DFT results

r²SCAN predicts that a chlorine-for-oxygen substitution (Cl_O) in MoCs3O3F3 [R3, No. 146] (on 1 of 9 sublattice sites) (remark: doubtful: differences from other cells or methods may come from unequal k-meshes, smearings or other settings) has a maximum atom-resolved spin moment of 0.501 Bohr magnetons.

GGA-PBEsol predicts that Mg2TiSiN4 [Pmn21] has a formation energy of -1.29 eV atom⁻¹.

HISS+SOC predicts that the (001) facet of AuCsSe3 [C2/c, No. 15] (t_film = 3.5 Å) has an E_vac − E_CBM of 2.54 eV.

r²SCAN predicts that neutral antisite platinum on the iron sublattice (Pt_Fe) (site 2 of 2) in PtFe2 [Pnma, No. 62] (24-atom cell, Pt-rich growth conditions) has a defect formation energy of -0.76 eV.

GGA-PBEsol predicts that Pt2HfMgSr [I-4m2, No. 119] has an elastic modulus C33 of 148.8 GPa, an elastic modulus C44 of 25.01 GPa, an isotropic Poisson ratio (VRH) of 0.363, a speed of sound (longitudinal, polycrystalline) of 3.568 km s⁻¹, a transverse elastic wave velocity in the polycrystal of 1.656 km s⁻¹ and an elastic Debye temperature θ_D of 198.1 K.

r²SCAN predicts that Li3SrNb4O12 [Im-3] has a DOS within ~0.4 eV of E_F of 0.148 states/eV per atom.

r²SCAN predicts that La substituting for Ba in tetragonal BaFe2As2 [I4/mmm] (1 in 5) has a lattice parameter a of 3.935 angstrom, a c lattice constant of 12.29 angstrom, a ⟨d_NN⟩ (dopant site, 22-fold coordination) of 3.645 angstrom and a change in cell volume per atom of -2.340 %.

GGA-PBEsol predicts that CdFrI3 [C2/m, No. 12] has a volume per atom of 46.6 Å³ per atom.